Simulation summary

| Formula | System | Method | Result |
|---|---|---|---|
| the reactant complex of the gas-phase protolysis Mo(NH2)Cl4 + NH3 → Mo(NH2)2Cl3 + HCl | doublet | ωB97X-D3(BJ) | Mo–Cl distance (bond broken in the reaction) 2.30 Å; Mayer bond order of the reaction's scissile Mo–Cl bond 1.05; H–N distance (bond broken in the reaction) 1.02 Å; Mayer bond order of the reaction's scissile H–N bond 0.96; d(Mo–N) for the bond formed by the reaction 2.31 Å; MBO(Mo–N) for the bond formed during the reaction 0.43 |
| the gas-phase ligand exchange MoHCl3 + AlH3 → MoH2Cl2 + AlH2Cl | - | ωB97X-D3(BJ) | bond length r(Mo–Cl) (reactant 1, reacting bond) 2.22 Å; MBO of the reacting Mo–Cl bond in reactant 1 1.10; Hirshfeld charge of Mo in the first reactant 0.57 e; r(Al-H) for the reacting bond of reactant 2 1.59 Å; Al-H Mayer BO (reacting bond, reactant 2) 0.95; Hirshfeld charge on Al in the second reactant 0.49 e |
| transition state for the gas-phase protolysis reaction MoCl₃I + HI → MoCl₂I₂ + HCl | along the triplet reaction path | ωB97X-D3(BJ) | breaking Mo–Cl bond length 2.44 Å; bond order (Mayer) of the Mo–Cl bond undergoing cleavage 0.63; breaking H–I bond length 2.19 Å; bond order (Mayer) of the H–I bond undergoing cleavage 0.25; r(Mo–I) for the bond being formed 2.74 Å; Mayer bond order of the forming Mo-I bond 0.83 |
| the product complex of the gas-phase ligand exchange Mo((CH3)3CN)2Cl2 + Al(CH3)3 → Mo((CH3)3CN)2(CH3)Cl + Al(CH3)2Cl | singlet | ωB97X-D3(BJ) | Mo–Cl distance (bond broken in the reaction) 2.61 Å; Mayer bond order of the reaction's scissile Mo–Cl bond 0.54; Al–C distance (bond broken in the reaction) 3.81 Å; Mayer bond order of the reaction's scissile Al–C bond 0.00; d(Mo–C) for the bond formed by the reaction 2.13 Å; MBO(Mo–C) for the bond formed during the reaction 1.16 |